Simulation summary

| Compound | Space group | Method | States at Fermi level with spin-orbit coupling [per eV per atom] |
|---|---|---|---|
| TiNbAu6 | C2/m | r2SCAN meta-GGA | 0.51 |